Computed values

isolated neutral C–Tc atom pair, lowest electronic state found, relative to the separate atoms by scalar-relativistic PBE0 (remark: not checked against measurements) -> pair potential V(r) at r = 0.45 Å 728.6 eV, pair potential V(r) at r = 0.5 Å 539.3 eV, pair potential V(r) at r = 0.6 Å 307.7 eV, pair potential V(r) at r = 0.7 Å 176.7 eV, pair potential V(r) at r = 0.8 Å 100.0 eV, pair potential V(r) at r = 0.9 Å 54.15 eV
isolated neutral Cl–Zr atom pair, lowest electronic state found, relative to the separate atoms by scalar-relativistic CCSD(T) (remark: not checked against measurements; less sure, as one determinant describes the pair poorly) -> pair potential V(r) at r = 1.8 Å -0.581 eV, pair potential V(r) at r = 2 Å -3.582 eV
isolated neutral C–Zn atom pair, lowest electronic state found, relative to the separate atoms by scalar-relativistic MP2 (remark: not checked against measurements) -> pair potential V(r) at r = 0.9 Å 43.16 eV, pair potential V(r) at r = 1 Å 27.40 eV, pair potential V(r) at r = 1.1 Å 17.24 eV, pair potential V(r) at r = 1.2 Å 10.17 eV, pair potential V(r) at r = 1.3 Å 5.653 eV, pair potential V(r) at r = 1.4 Å 3.326 eV
an isolated pair of neutral Be and S atoms, lowest electronic state found, relative to the separate atoms by scalar-relativistic ωB97M-V (remark: not checked against measurements) -> pair potential V(r) at r = 0.3 Å 731.0 eV, pair potential V(r) at r = 0.35 Å 515.7 eV, pair potential V(r) at r = 0.4 Å 369.8 eV, pair potential V(r) at r = 0.45 Å 269.7 eV, pair potential V(r) at r = 0.5 Å 200.4 eV, pair potential V(r) at r = 0.6 Å 117.2 eV
isolated neutral B–Al atom pair, lowest electronic state found, relative to the separate atoms by scalar-relativistic LDA (remark: not checked against measurements) -> pair potential V(r) at r = 0.3 Å 741.8 eV, pair potential V(r) at r = 0.35 Å 528.4 eV, pair potential V(r) at r = 0.4 Å 381.3 eV, pair potential V(r) at r = 0.45 Å 279.0 eV, pair potential V(r) at r = 0.5 Å 207.1 eV, pair potential V(r) at r = 0.6 Å 119.7 eV
isolated neutral Cd–Cd diatomic system, lowest electronic state found, relative to the separate atoms by scalar-relativistic r²SCAN (remark: not checked against measurements) -> pair potential V(r) at r = 0.8 Å 643.5 eV, pair potential V(r) at r = 0.9 Å 406.5 eV, pair potential V(r) at r = 1 Å 263.6 eV, pair potential V(r) at r = 1.1 Å 173.7 eV, pair potential V(r) at r = 1.2 Å 115.4 eV, pair potential V(r) at r = 1.3 Å 76.39 eV
an isolated pair of neutral Ti and Kr atoms, lowest electronic state found, relative to the separate atoms by scalar-relativistic CCSD(T) (remark: not checked against measurements) -> pair potential V(r) at r = 2.6 Å 0.610 eV, pair potential V(r) at r = 2.8 Å 0.404 eV, pair potential V(r) at r = 3 Å 0.269 eV
isolated neutral Ge–Pt atom pair, lowest electronic state found, relative to the separate atoms by scalar-relativistic r²SCAN (remark: not checked against measurements) -> pair potential V(r) at r = 0.8 Å 508.4 eV, pair potential V(r) at r = 0.9 Å 311.1 eV
isolated neutral Ge–Sn atom pair, lowest electronic state found, relative to the separate atoms by scalar-relativistic Hartree-Fock (remark: not checked against measurements) -> pair potential V(r) at r = 1.3 Å 46.38 eV, pair potential V(r) at r = 1.4 Å 30.63 eV, pair potential V(r) at r = 1.5 Å 20.37 eV, pair potential V(r) at r = 1.6 Å 13.54 eV, pair potential V(r) at r = 1.8 Å 5.786 eV, pair potential V(r) at r = 2 Å 1.694 eV
isolated neutral Ti–Br atom pair, lowest electronic state found, relative to the separate atoms by scalar-relativistic CCSD(T) (remark: not checked against measurements) -> pair potential V(r) at r = 0.4 Å 2617.0 eV, pair potential V(r) at r = 0.45 Å 1829.5 eV, pair potential V(r) at r = 0.5 Å 1318.0 eV, pair potential V(r) at r = 0.6 Å 746.3 eV, pair potential V(r) at r = 0.7 Å 459.6 eV, pair potential V(r) at r = 0.8 Å 293.8 eV
isolated neutral Kr–Pt atom pair, lowest electronic state found, relative to the separate atoms by scalar-relativistic Hartree-Fock (remark: not checked against measurements) -> pair potential V(r) at r = 0.35 Å 9575.7 eV, pair potential V(r) at r = 0.4 Å 6599.3 eV, pair potential V(r) at r = 0.45 Å 4654.7 eV, pair potential V(r) at r = 0.5 Å 3308.0 eV, pair potential V(r) at r = 0.6 Å 1752.9 eV, pair potential V(r) at r = 0.7 Å 1009.5 eV
isolated neutral Nb–Os atom pair, lowest electronic state found, relative to the separate atoms by scalar-relativistic ωB97M-V (remark: not checked against measurements) -> pair potential V(r) at r = 0.35 Å 10443.4 eV, pair potential V(r) at r = 0.4 Å 7167.5 eV, pair potential V(r) at r = 0.45 Å 5012.4 eV, pair potential V(r) at r = 0.5 Å 3535.3 eV, pair potential V(r) at r = 0.6 Å 1883.3 eV, pair potential V(r) at r = 0.7 Å 1079.9 eV
isolated neutral I–Ta atom pair, lowest electronic state found, relative to the separate atoms by scalar-relativistic PBE0 (remark: not checked against measurements; lacks spin-orbit coupling, which matters here) -> pair potential V(r) at r = 1.1 Å 198.4 eV, pair potential V(r) at r = 1.2 Å 131.8 eV, pair potential V(r) at r = 1.3 Å 88.97 eV, pair potential V(r) at r = 1.4 Å 60.18 eV, pair potential V(r) at r = 1.5 Å 39.80 eV, pair potential V(r) at r = 1.6 Å 25.68 eV
an isolated pair of neutral Be and Ca atoms, lowest electronic state found, relative to the separate atoms by scalar-relativistic MP2 (remark: not checked against measurements) -> pair potential V(r) at r = 0.07 Å 10275.3 eV, pair potential V(r) at r = 0.1 Å 6096.2 eV, pair potential V(r) at r = 0.125 Å 4302.4 eV, pair potential V(r) at r = 0.15 Å 3199.5 eV, pair potential V(r) at r = 0.2 Å 1949.4 eV, pair potential V(r) at r = 0.25 Å 1268.3 eV
isolated neutral S–Tc atom pair, lowest electronic state found, relative to the separate atoms by scalar-relativistic LDA (remark: not checked against measurements) -> pair potential V(r) at r = 0.25 Å 7483.6 eV, pair potential V(r) at r = 0.3 Å 4919.9 eV, pair potential V(r) at r = 0.35 Å 3424.5 eV, pair potential V(r) at r = 0.4 Å 2420.8 eV, pair potential V(r) at r = 0.45 Å 1722.6 eV, pair potential V(r) at r = 0.5 Å 1258.5 eV
isolated neutral H–Bi atom pair, lowest electronic state found, relative to the separate atoms by scalar-relativistic LDA (remark: not checked against measurements) -> pair potential V(r) at r = 0.07 Å 8885.9 eV, pair potential V(r) at r = 0.1 Å 5054.3 eV, pair potential V(r) at r = 0.125 Å 3444.2 eV, pair potential V(r) at r = 0.15 Å 2452.3 eV, pair potential V(r) at r = 0.2 Å 1369.7 eV, pair potential V(r) at r = 0.25 Å 851.1 eV
isolated neutral Ca–Co atom pair, lowest electronic state found, relative to the separate atoms by scalar-relativistic CCSD(T) (remark: not checked against measurements; less sure, as one determinant describes the pair poorly) -> pair potential V(r) at r = 1.5 Å 4.750 eV, pair potential V(r) at r = 1.6 Å 3.163 eV, pair potential V(r) at r = 1.8 Å 1.499 eV, pair potential V(r) at r = 2 Å 1.362 eV
isolated neutral Xe–Re atom pair, lowest electronic state found, relative to the separate atoms by scalar-relativistic PBE0 (remark: not checked against measurements; lacks spin-orbit coupling, which matters here) -> pair potential V(r) at r = 1.2 Å 141.8 eV, pair potential V(r) at r = 1.3 Å 95.33 eV, pair potential V(r) at r = 1.4 Å 64.27 eV, pair potential V(r) at r = 1.5 Å 43.21 eV, pair potential V(r) at r = 1.6 Å 29.23 eV, pair potential V(r) at r = 1.8 Å 13.70 eV
an isolated pair of neutral Ba and Ir atoms, lowest electronic state found, relative to the separate atoms by scalar-relativistic Hartree-Fock (remark: not checked against measurements; lacks spin-orbit coupling, which matters here) -> pair potential V(r) at r = 2 Å 2.458 eV, pair potential V(r) at r = 2.2 Å 1.032 eV
isolated neutral Be–Ag atom pair, lowest electronic state found, relative to the separate atoms by scalar-relativistic ωB97M-V (remark: not checked against measurements) -> pair potential V(r) at r = 0.4 Å 757.9 eV, pair potential V(r) at r = 0.45 Å 549.4 eV, pair potential V(r) at r = 0.5 Å 409.6 eV, pair potential V(r) at r = 0.6 Å 241.7 eV, pair potential V(r) at r = 0.7 Å 147.7 eV, pair potential V(r) at r = 0.8 Å 89.49 eV
isolated neutral K–Sb atom pair, lowest electronic state found, relative to the separate atoms by scalar-relativistic LDA (remark: not checked against measurements) -> pair potential V(r) at r = 0.6 Å 997.6 eV, pair potential V(r) at r = 0.7 Å 589.4 eV, pair potential V(r) at r = 0.8 Å 367.8 eV, pair potential V(r) at r = 0.9 Å 242.0 eV, pair potential V(r) at r = 1 Å 163.9 eV, pair potential V(r) at r = 1.1 Å 112.2 eV
an isolated pair of neutral Be and Ti atoms, lowest electronic state found, relative to the separate atoms by scalar-relativistic CCSD(T) (remark: not checked against measurements) -> pair potential V(r) at r = 0.07 Å 11171.1 eV, pair potential V(r) at r = 0.1 Å 6605.2 eV, pair potential V(r) at r = 0.125 Å 4654.3 eV, pair potential V(r) at r = 0.15 Å 3452.1 eV, pair potential V(r) at r = 0.2 Å 2073.4 eV, pair potential V(r) at r = 0.25 Å 1322.5 eV
an isolated pair of neutral F and Re atoms, lowest electronic state found, relative to the separate atoms by scalar-relativistic r²SCAN (remark: not checked against measurements) -> pair potential V(r) at r = 0.2 Å 10505.5 eV, pair potential V(r) at r = 0.25 Å 6455.6 eV, pair potential V(r) at r = 0.3 Å 4164.6 eV, pair potential V(r) at r = 0.35 Å 2765.9 eV, pair potential V(r) at r = 0.4 Å 1906.1 eV, pair potential V(r) at r = 0.45 Å 1355.5 eV
isolated neutral Ne–Rb atom pair, lowest electronic state found, relative to the separate atoms by scalar-relativistic r²SCAN (remark: not checked against measurements) -> pair potential V(r) at r = 0.2 Å 7139.8 eV, pair potential V(r) at r = 0.25 Å 4509.3 eV, pair potential V(r) at r = 0.3 Å 2962.0 eV, pair potential V(r) at r = 0.35 Å 2018.2 eV, pair potential V(r) at r = 0.4 Å 1425.0 eV, pair potential V(r) at r = 0.45 Å 1040.8 eV